rhombohedral yttrium scandium oxide (YScO3) (space group No. 148), (10-11) facet, 4.5-Å-thick slab
functional: HSE03+SOC
remark: doubtful: it includes the strain energy of another functional's geometry
surface energy γ: 1.4 J m-2

(001) orthorhombic intermetallic Ti3MoRh surface (space group No. 63), 8.8-Å-thick slab
functional: HSE06 hybrid DFT
density of electronic states g(E) within roughly 0.2 eV on either side of the Fermi level: 0.622 states/eV per atom

tetragonal intermetallic Ru4IrNiAl4 (space group No. 99), neutral Ni antisite on the Ir site (NiIr), 40 atoms per supercell
functional: r2SCAN meta-GGA
density of electronic states g(E) within roughly 0.4 eV on either side of the Fermi level: 0.776 states/eV per atom

tetragonal yttrium zirconium germanide (YZrGe) (space group No. 129)
functional: r2SCAN meta-GGA
density of electronic states g(E) within roughly 0.2 eV on either side of the Fermi level: 0.681 states/eV per atom